First-principles data

We ran SevenNet-0 (machine-learned potential) on Cu<sub>2</sub>GeS<sub>3</sub> (copper germanium sulfide) (Cmc2<sub>1</sub>, #36) and found that its G<sub>VRH</sub> is 21.90 GPa, its aggregate Young's modulus Y (VRH) is 59.63 GPa, its ν (Hill average) is 0.362, its longitudinal sound speed in the polycrystalline material is 4.817 km s⁻¹, its polycrystalline shear wave velocity is 2.242 km s⁻¹ and its Debye temperature Θ<sub>D</sub> from the average sound velocity is 282.7 K. Experimentally, Cu2GeS3 (Cc) has a Debye temperature of 254 K (300 K). Experimentally, Cu2GeS3 (high-temperature cubic, F-43m) has a longitudinal speed of sound of 5.66 km/s (polycrystal, ultrasonic).

When Al<sub>3</sub>GaNPAs<sub>2</sub> (Cm, #8) is calculated with PET-MAD-S 1.6 (machine-learned potential), the G<sub>VRH</sub> is 55.42 GPa, the aggregate Young's modulus Y (VRH) is 138.6 GPa, the excess enthalpy over a mechanical mixture of I-42m Ga<sub>4</sub>NPAs<sub>2</sub> and I-42m Al<sub>4</sub>NPAs<sub>2</sub> is -1.975 meV/atom, the ν (Hill average) is 0.251, the hardness (Vickers, empirical estimate) is 8.369 GPa and the longitudinal sound speed in the polycrystalline material is 6.554 km s⁻¹.

When ScNb<sub>2</sub>Si<sub>2</sub> (P4/mbm, #127) is calculated with SevenNet-l3i5 (machine-learned potential), the G<sub>VRH</sub> is 78.86 GPa, the aggregate Young's modulus Y (VRH) is 197.3 GPa, the elastic modulus C<sub>11</sub> is 209.7 GPa, the elastic modulus C<sub>12</sub> is 65.77 GPa, the elastic modulus C<sub>13</sub> is 103.4 GPa and the elastic modulus C<sub>33</sub> is 234.9 GPa.

When HfZr2Ni4Ge2Si2 (Immm) is calculated with PET-OMat-S (machine-learned potential), the G<sub>VRH</sub> is 88.24 GPa, the aggregate Young's modulus Y (VRH) is 223.1 GPa, the highest Gamma-point phonon wavenumber of the calculated cell is 393.9 cm-1, the excess enthalpy over a mechanical mixture of Immm Zr<sub>3</sub>Ni<sub>4</sub>Ge<sub>2</sub>Si<sub>2</sub> and Immm Hf<sub>3</sub>Ni<sub>4</sub>Ge<sub>2</sub>Si<sub>2</sub> is 13.27 meV/atom, the ν (Hill average) is 0.264 and the longitudinal sound speed in the polycrystalline material is 5.793 km s⁻¹.

When Zr<sub>3</sub>TiAu<sub>4</sub>In<sub>8</sub> (I4/mmm, #139) is calculated with SevenNet-0 (machine-learned potential), the G<sub>VRH</sub> is 13.52 GPa, the aggregate Young's modulus Y (VRH) is 38.58 GPa, the highest Gamma-point phonon wavenumber of the calculated cell is 161.3 cm-1, the excess enthalpy over a mechanical mixture of P4/mmm TiAuIn<sub>2</sub> and P4/mmm ZrAuIn<sub>2</sub> is 1.020 meV/atom, the ν (Hill average) is 0.427 and the longitudinal sound speed in the polycrystalline material is 3.260 km s⁻¹.

When Ti5NbZn6 (Immm) is calculated with r²SCAN (remark: doubtful), the G<sub>VRH</sub> is 65.86 GPa, the aggregate Young's modulus Y (VRH) is 167.4 GPa, the ν (Hill average) is 0.271, the longitudinal sound speed in the polycrystalline material is 5.671 km s⁻¹, the polycrystalline shear wave velocity is 3.179 km s⁻¹ and the Debye temperature Θ<sub>D</sub> from the average sound velocity is 423.5 K.

We ran PET-OMat-S (machine-learned potential) on LaPdCuSn<sub>2</sub> (P2<sub>1</sub>/m, #11) and found that its G<sub>VRH</sub> is 22.97 GPa, its aggregate Young's modulus Y (VRH) is 63.04 GPa, its ν (Hill average) is 0.372, its longitudinal sound speed in the polycrystalline material is 3.747 km s⁻¹, its polycrystalline shear wave velocity is 1.690 km s⁻¹ and its Debye temperature Θ<sub>D</sub> from the average sound velocity is 200.8 K.

We ran PBEsol on Ga<sub>2</sub>Al<sub>5</sub>P<sub>5</sub>As<sub>2</sub> (Cm, #8) and found that its G<sub>VRH</sub> is 45.31 GPa, its aggregate Young's modulus Y (VRH) is 114.8 GPa, its ν (Hill average) is 0.267 and its hardness (Vickers, empirical estimate) is 6.842 GPa.

We ran MACE-MPA-0+D3(BJ) (machine-learned potential) on Al<sub>4</sub>Te<sub>4</sub>BrClI<sub>2</sub> (P1, #1) and found that its G<sub>VRH</sub> is 6.99 GPa, its aggregate Young's modulus Y (VRH) is 17.86 GPa, its highest Gamma-point phonon wavenumber of the calculated cell is 477.7 cm-1, its excess enthalpy over a mechanical mixture of Cm Al<sub>2</sub>Te<sub>2</sub>ClI and Cm Al<sub>2</sub>Te<sub>2</sub>BrI is 0.323 meV/atom and its ν (Hill average) is 0.279.

When Ga<sub>4</sub>SeS<sub>3</sub>Te<sub>2</sub> (Cm, #8) is calculated with r²SCAN, the G<sub>VRH</sub> is 21.15 GPa, the aggregate Young's modulus Y (VRH) is 51.22 GPa, the excess enthalpy over a mechanical mixture of I41md Ga<sub>2</sub>Se<sub>2</sub>Te and I41md Ga<sub>2</sub>S<sub>2</sub>Te is 0.852 meV/atom, the ν (Hill average) is 0.211, the longitudinal sound speed in the polycrystalline material is 3.622 km s⁻¹ and the polycrystalline shear wave velocity is 2.192 km s⁻¹.

We ran PBEsol on SnGeSi<sub>4</sub> (I-4m2, #119) and found that its G<sub>VRH</sub> is 50.09 GPa, its aggregate Young's modulus Y (VRH) is 123.6 GPa, its elastic modulus C<sub>11</sub> is 152.0 GPa, its elastic modulus C<sub>12</sub> is 27.76 GPa and its elastic modulus C<sub>13</sub> is 52.23 GPa.

When Hf<sub>2</sub>Nb<sub>2</sub>CN<sub>3</sub> (P2/m, #10) is calculated with PET-OMat-S (machine-learned potential), the G<sub>VRH</sub> is 133.8 GPa, the aggregate Young's modulus Y (VRH) is 341.8 GPa, the ν (Hill average) is 0.278, the longitudinal sound speed in the polycrystalline material is 6.347 km s⁻¹, the polycrystalline shear wave velocity is 3.522 km s⁻¹ and the Debye temperature Θ<sub>D</sub> from the average sound velocity is 517.6 K.

We ran EAM (force field) on Ti<sub>13</sub>Ni<sub>2</sub> (P-1, #2) and found that its G<sub>VRH</sub> is 30.76 GPa, its aggregate Young's modulus Y (VRH) is 84.58 GPa, its ν (Hill average) is 0.375, its longitudinal sound speed in the polycrystalline material is 5.626 km s⁻¹, its polycrystalline shear wave velocity is 2.518 km s⁻¹ and its Debye temperature Θ<sub>D</sub> from the average sound velocity is 329.7 K.

We ran PET-OMat-S (machine-learned potential) on HfNbNiGe2 (C2/m) and found that its G<sub>VRH</sub> is 77.82 GPa, its aggregate Young's modulus Y (VRH) is 201.5 GPa, its ν (Hill average) is 0.294, its longitudinal sound speed in the polycrystalline material is 5.197 km s⁻¹, its polycrystalline shear wave velocity is 2.805 km s⁻¹ and its Debye temperature Θ<sub>D</sub> from the average sound velocity is 370.2 K.

We ran EAM (force field) on PdFe3CuNi2 (P1) and found that its G<sub>VRH</sub> is 37.14 GPa, its aggregate Young's modulus Y (VRH) is 102.5 GPa, its highest Gamma-point phonon wavenumber of the calculated cell is 257.9 cm-1, its ν (Hill average) is 0.380, its longitudinal sound speed in the polycrystalline material is 4.630 km s⁻¹ and its polycrystalline shear wave velocity is 2.035 km s⁻¹.

When Sc<sub>4</sub>HfRu (P4/mmm, #123) is calculated with PET-OMAD-S (machine-learned potential), the G<sub>VRH</sub> is 28.13 GPa, the aggregate Young's modulus Y (VRH) is 73.86 GPa, the elastic modulus C<sub>11</sub> is 141.8 GPa, the elastic modulus C<sub>12</sub> is 23.01 GPa, the elastic modulus C<sub>13</sub> is 53.37 GPa and the elastic modulus C<sub>33</sub> is 69.11 GPa.

We ran MACE-MPA-0 (machine-learned potential) on Au8Ga2Sb (C2/m) and found that its G<sub>VRH</sub> is 5.16 GPa, its aggregate Young's modulus Y (VRH) is 15.20 GPa, its ν (Hill average) is 0.472, its longitudinal sound speed in the polycrystalline material is 2.591 km s⁻¹, its polycrystalline shear wave velocity is 0.591 km s⁻¹ and its Debye temperature Θ<sub>D</sub> from the average sound velocity is 75.64 K.

When Y2Co2In (P4/mbm) is calculated with PET-OMat-S (machine-learned potential), the G<sub>VRH</sub> is 36.46 GPa, the aggregate Young's modulus Y (VRH) is 94.39 GPa, the elastic modulus C<sub>11</sub> is 115.1 GPa, the elastic modulus C<sub>12</sub> is 42.48 GPa, the elastic modulus C<sub>13</sub> is 66.65 GPa and the elastic modulus C<sub>33</sub> is 110.8 GPa.

When WPdAu<sub>3</sub> (Cm, #8) is calculated with EAM (force field), the G<sub>VRH</sub> is 31.93 GPa, the aggregate Young's modulus Y (VRH) is 89.88 GPa, the highest Gamma-point phonon wavenumber of the calculated cell is 146.5 cm-1, the excess enthalpy over a mechanical mixture of I4/m WPd<sub>4</sub> and I4/m WAu<sub>4</sub> is -17.28 meV/atom, the ν (Hill average) is 0.407 and the longitudinal sound speed in the polycrystalline material is 3.438 km s⁻¹.

When Na<sub>4</sub>MoN<sub>2</sub>S<sub>2</sub> (P-1, #2) is calculated with PET-MAD-S 1.6 (machine-learned potential), the G<sub>VRH</sub> is 14.46 GPa, the aggregate Young's modulus Y (VRH) is 37.49 GPa, the highest Gamma-point phonon wavenumber of the calculated cell is 951.4 cm-1, the ν (Hill average) is 0.296, the longitudinal sound speed in the polycrystalline material is 4.429 km s⁻¹ and the polycrystalline shear wave velocity is 2.384 km s⁻¹.

We ran PET-OMat-S (machine-learned potential) on Ni<sub>2</sub>CuAl<sub>2</sub> (R3m, #160) and found that its G<sub>VRH</sub> is 53.99 GPa, its aggregate Young's modulus Y (VRH) is 142.8 GPa, its elastic modulus C<sub>11</sub> is 199.5 GPa, its elastic modulus C<sub>12</sub> is 97.21 GPa, its elastic modulus C<sub>13</sub> is 82.09 GPa and its elastic modulus C<sub>33</sub> is 292.5 GPa.

When Hf<sub>4</sub>MnFe<sub>3</sub> (P4/mmm, #123) is calculated with PET-OMat-S (machine-learned potential), the G<sub>VRH</sub> is 78.37 GPa, the aggregate Young's modulus Y (VRH) is 203.2 GPa, the elastic modulus C<sub>11</sub> is 323.1 GPa, the elastic modulus C<sub>12</sub> is 91.16 GPa, the elastic modulus C<sub>13</sub> is 87.14 GPa and the elastic modulus C<sub>33</sub> is 320.1 GPa.

We ran r²SCAN on SrCaAuP (Cm) and found that its G<sub>VRH</sub> is 12.69 GPa, its aggregate Young's modulus Y (VRH) is 33.88 GPa, its excess enthalpy over a mechanical mixture of R3m Sr<sub>2</sub>AuP and R3m Ca<sub>2</sub>AuP is 12.81 meV/atom, its ν (Hill average) is 0.336, its longitudinal sound speed in the polycrystalline material is 3.201 km s⁻¹ and its polycrystalline shear wave velocity is 1.592 km s⁻¹.

When ZrMoO<sub>4</sub> (I4<sub>1</sub>/amd, #141) is calculated with MACE-MPA-0 (machine-learned potential), the G<sub>VRH</sub> is 105.8 GPa, the aggregate Young's modulus Y (VRH) is 278.8 GPa, the elastic modulus C<sub>11</sub> is 531.8 GPa, the elastic modulus C<sub>12</sub> is 115.9 GPa, the elastic modulus C<sub>13</sub> is 115.9 GPa and the elastic modulus C<sub>33</sub> is 543.9 GPa.